Simulation summary

Compound  Case  Theory  Remark  Bader charge of O (ground state) [e]  Bader charge of O (with the core hole, counting its charge) [e]
CH3-terminated amorphous SiO2 (4.1 Si-CH3 nm⁻²)  surface O atom (bonded to Si, and to Zr of the adsorbate; 0.5 Å below the adsorbate-free surface's top heavy atom) beside reacted ZrCl4 (split into Cl3Zr (on O) and Cl (on Si)), coverage 0.69 per nm²  r²SCAN on r²SCAN+rVV10 geometries  one small patch, and a learned potential made the glass; other products may be lower  -1.40  -0.83